derived from G0W0@r²SCAN run on NbO(PO4) (niobium oxyphosphate) (Imm2) finished: quasi-particle gap from single-shot GW = 5.39 eV